* monoclinic HfO₂ [P2₁/c, No. 14], arsenic replacing hafnium, spin magnetic moments of 0 and 1 μB in charge states +1 and 0, respectively: r2SCAN + one-dimensional multiphonon theory with HSE06 coupling (remark: one charge is never the lowest (negative U); from an extrapolated curve; other routes probably dominate; depends on where the coupling is taken; such values missed their lab check badly, and real capture can be far faster) direct multiphonon-emission cross section for conduction-band electron capture at 300 K, q = +1 6.9e-16 cm²